| crystal | symmetry | functional | remark | result | measured |
|---|---|---|---|---|---|
| In3Al2GaS2Se4 | Cm | PBE+D3(BJ) | - | hole mass (harmonic mean over directions) 0.306 m_e; energy of mixing from In3Ga3S2Se4 and In3Al3S2Se4 in the Cm structure -0.858 meV/atom | - |
| Au2CsGe8Rb5 | Pmm2, #25 | DFT-LDA | doubtful | hole mass (harmonic mean over directions) 0.508 m_e | - |
| Cu3S3SeV | R3m, #160 | DFT-LDA | - | hole mass (harmonic mean over directions) 0.598 m_e; energy of mixing from Cu3VS4 and Cu3VSe4 in the P-43m structure -2.953 meV/atom | - |
| O3PbS3Sb2 | Cm, #8 | GGA-PBEsol | - | hole mass (harmonic mean over directions) 1.161 m_e | - |
| Sb2Te3 | Pnma, #62 | r²SCAN+D3(BJ) | doubtful | hole mass (harmonic mean over directions) 1.524 m_e | Sb2Te3 (R-3m): hole mass = 0.34 m_e (lower valence band, pocket principal axis m2) |
| HfS3 | P21/m | optB88-vdW | - | hole mass (harmonic mean over directions) 0.662 m_e | - |
| Pb3SSeTe | P3m1 | r²SCAN | doubtful | hole mass (harmonic mean over directions) 0.119 m_e | - |
| KNa3O6Te2 | P-3, #147 | GGA-PBEsol | - | hole mass (harmonic mean over directions) 1.675 m_e; highest zone-centre vibration of the computed cell 728.5 cm⁻¹ | - |
| AlGaN6Sc4 | Cm, #8 | GGA-PBE | - | hole mass (harmonic mean over directions) 0.444 m_e | - |
| KNaNbO6Ta | R3m, #160 | GGA-PBE | doubtful | hole mass (harmonic mean over directions) 1.557 m_e | - |
| Hf2O9Pb3Ti | P3m1, #156 | PBE+U | doubtful | hole mass (harmonic mean over directions) 0.669 m_e | - |
| Mg6ZnCdS8 | P-1 | optB88-vdW | doubtful | hole mass (harmonic mean over directions) 0.717 m_e | - |